First-principles data

formula, space group, method, E_form [eV/atom]
LiAuSb2, "C2/m, #12", optB88-vdW, -0.24
RbNaBr2, P4/nmm, PBEsol, -1.69